compound	system	functional	remark	lowest E$_m$ for one H jump from metal to metal, charge 0 [eV]	minimum elementary-step reaction barrier from two metal-coordinated H to H$_2$ (defect charge 0) [eV]	lowest single-step E$_a$ (2 M–H → M–H + O–H, q = 0) [eV]
two H trapped at one O vacancy in amorphous In–Ga–Zn–O with an In:Ga:Zn cation ratio of 1:1:2	mean over sites	r²SCAN	a learned potential made the glass; not checked against measurements; in r2SCAN it would probably ionise first at some sites	0.85	1.13	1.03